crystal, space group, case, theory, result
rhombohedral Bi (0001), -, 7.8 Å thin film, r2SCAN meta-GGA, average nearest-neighbour interatomic distance 3.074 Å; slab thickness between the outermost nuclei 5.837 Å; minimum interatomic distance 3.074 Å
rocksalt TiN (001), -, 10.4 Å thin film, DFT-LDA, average nearest-neighbour interatomic distance 2.045 Å; slab thickness between the outermost nuclei 8.463 Å; minimum interatomic distance 1.978 Å
HfZrCN (112̄0), R3m, 9.7 Å thin film, GGA-PBEsol, average nearest-neighbour interatomic distance 2.193 Å; slab thickness between the outermost nuclei 8.073 Å; minimum interatomic distance 2.121 Å
covellite CuS, P63/mmc, "(0001) surface, 13.5 Å film", GGA-PBEsol, average nearest-neighbour interatomic distance 2.195 Å; slab thickness between the outermost nuclei 10.76 Å; minimum interatomic distance 2.168 Å
GeSSe, P3m1, "free-standing 2D crystal, N = 4 layers", PBE+D3(BJ), average nearest-neighbour interatomic distance 2.478 Å; vertical height h between the lowest and highest atoms 20.48 Å; average layer-to-layer distance 5.858 Å
Bi₃SbSeTe₅ (010), Cm, 6.5 Å thin film, DFT-LDA, average nearest-neighbour interatomic distance 2.831 Å; slab thickness between the outermost nuclei 4.412 Å; minimum interatomic distance 2.670 Å
MoReS4, C2/m, "sheet, 2 layers", PBE+D3(BJ), average nearest-neighbour interatomic distance 2.388 Å; vertical height h between the lowest and highest atoms 9.315 Å; average layer-to-layer distance 6.029 Å
In2GaSb3, I-4m2, "(100) surface, 9.0 Å film", GGA-PBEsol, average nearest-neighbour interatomic distance 2.736 Å; slab thickness between the outermost nuclei 7.452 Å; minimum interatomic distance 2.639 Å
YAuGe (112̄0), P6₃mc, 4.5 Å thin film, GGA-PBE, average nearest-neighbour interatomic distance 2.781 Å; slab thickness between the outermost nuclei 2.537 Å; minimum interatomic distance 2.702 Å
CoNi₂Al₂ (010), Imm2, 5.3 Å thin film, GGA-PBE, average nearest-neighbour interatomic distance 2.434 Å; slab thickness between the outermost nuclei 3.791 Å; minimum interatomic distance 2.370 Å
CoNi₂Si₆ (112̄0), P3̄m1, 5.7 Å thin film, GGA-PBEsol, average nearest-neighbour interatomic distance 2.298 Å; slab thickness between the outermost nuclei 3.962 Å; minimum interatomic distance 2.278 Å
TiCuAl4, P4/nmm, "(100) surface, 4.0 Å film", GGA-PBE, average nearest-neighbour interatomic distance 2.529 Å; slab thickness between the outermost nuclei 3.811 Å; minimum interatomic distance 2.412 Å
Zn₃SeTe₂ (112̄0), P3m1, 4.3 Å thin film, r2SCAN meta-GGA, average nearest-neighbour interatomic distance 2.476 Å; slab thickness between the outermost nuclei 2.731 Å; minimum interatomic distance 2.376 Å
zincblende AlP (110), F4̄3m, 11.7 Å thin film, GGA-PBE, average nearest-neighbour interatomic distance 2.359 Å; slab thickness between the outermost nuclei 10.11 Å; minimum interatomic distance 2.335 Å
SnGeTe2, C2/m, "(11-20) surface, 8.6 Å film", GGA-PBEsol, average nearest-neighbour interatomic distance 2.817 Å; slab thickness between the outermost nuclei 6.677 Å; minimum interatomic distance 2.765 Å
MoN, P63/mmc, "(10-10) surface, 7.4 Å film", GGA-PBE, average nearest-neighbour interatomic distance 2.120 Å; slab thickness between the outermost nuclei 6.324 Å; minimum interatomic distance 2.103 Å
sinoite (Si₂N₂O), -, "(110) surface plane, 4.7 Å thin film", GGA-PBEsol, average nearest-neighbour interatomic distance 1.638 Å; slab thickness between the outermost nuclei 3.098 Å; minimum interatomic distance 1.609 Å
Sb, -, "(112̄0)-cut slab, ca. 11 Å thick, outermost antimony exchanged for tin", GGA-PBEsol, average nearest-neighbour interatomic distance 2.936 Å; vertical height h between the lowest and highest atoms 8.543 Å; distance from a substituted site to the nearest host atom in the film 2.944 Å
LaAgO₂ (112̄0), R3̄m, 5.8 Å thin film, GGA-PBE, average nearest-neighbour interatomic distance 2.112 Å; slab thickness between the outermost nuclei 3.622 Å; minimum interatomic distance 2.040 Å
TiHfCN (112̄0), R3m, 9.4 Å thin film, GGA-PBEsol, average nearest-neighbour interatomic distance 2.087 Å; slab thickness between the outermost nuclei 7.831 Å; minimum interatomic distance 1.993 Å
NiCu₅ (010), C2/m, 3.8 Å thin film, GGA-PBEsol, average nearest-neighbour interatomic distance 2.432 Å; slab thickness between the outermost nuclei 2.407 Å; minimum interatomic distance 2.407 Å
ordered Hf₀.₅Ti₀.₅GeSi (100), C2, 4.4 Å thin film, GGA-PBEsol, average nearest-neighbour interatomic distance 2.543 Å; slab thickness between the outermost nuclei 2.905 Å; minimum interatomic distance 2.505 Å
TiNbAlC (112̄0), P6̄m2, 4.6 Å thin film, GGA-PBE, average nearest-neighbour interatomic distance 2.238 Å; slab thickness between the outermost nuclei 3.015 Å; minimum interatomic distance 2.018 Å
villiaumite (NaF), -, "(001) surface plane, 4.5 Å thin film", DFT-LDA, average nearest-neighbour interatomic distance 2.243 Å; slab thickness between the outermost nuclei 2.261 Å; minimum interatomic distance 2.243 Å